Computed values

Pt4Cu5 (I4/mmm), (001) surface, 7.6 Å film
functional: r2SCAN+SOC
remark: doubtful: it includes the strain energy of another functional's geometry
surface energy: 1.98 J/m2

NiPt5(010) surface (Cmmm), 17.4 Å thick layer
functional: rMS-RPBEl
remark: doubtful: it includes the strain energy of another functional's geometry
surface energy: 1.89 J/m2

B2 GaRh(110) surface (Pm-3m), 6.4 Å thick layer
functional: GAM
remark: doubtful: it includes the strain energy of another functional's geometry
surface energy: 1.55 J/m2

Al4CuPdY2(010) surface (Amm2), 6.4 Å thick layer
functional: r²SCAN
surface energy: 1.61 J/m2

Sc5PtIn4 (P4/mmm), (101) surface, 9.6 Å film
functional: HSE06
remark: doubtful: it includes the strain energy of another functional's geometry
surface energy: 1.30 J/m2

YCaS2(11-20) surface (P63/mmc), 9.7 Å thick layer
functional: r2SCAN+D3(BJ)-ATM
surface energy: 1.21 J/m2

CrWV3(001) surface (C2/m), 11.7 Å thick layer
functional: PET-OMat-S (machine-learned potential)
surface energy: 2.83 J/m2

MnPdAl2 (P4/mmm), (110) surface, 8.0 Å film
functional: PBEsol
surface energy: 1.86 J/m2

La3PSe2(010) surface (C2/m), 19.1 Å thick layer
functional: PBEsol
surface energy: 1.28 J/m2

In2AgAuNi(11-20) surface (P3m1), 8.8 Å thick layer
functional: HSE06
remark: doubtful: it includes the strain energy of another functional's geometry
surface energy: 0.85 J/m2

Al6Zn2Ni(10-10) surface (P-62m), 11.9 Å thick layer
functional: PBEsol
surface energy: 1.04 J/m2

UBi2O6 (P-3m1), (11-20) surface, 7.7 Å film
functional: CHGNet 0.3.0 (machine-learned potential)
surface energy: 0.33 J/m2

ordered Hf0.75Ti0.25As(11-20) surface (P3m1), 5.6 Å thick layer
functional: r²SCAN
surface energy: 1.55 J/m2

NbFe2In (Fm-3m), (110) surface, 8.6 Å film
functional: r²SCAN
remark: doubtful: the reference from which the result counts may be unsound
surface energy: 1.31 J/m2

LaY4Al2 (R-3m), (10-11) surface, 13.5 Å film
functional: HSE06
remark: doubtful: it includes the strain energy of another functional's geometry
surface energy: 1.02 J/m2

Zn2RhIr2Y3Mg(010) surface (Amm2), 6.2 Å thick layer
functional: PET-MAD-S 1.6 (machine-learned potential)
surface energy: 1.58 J/m2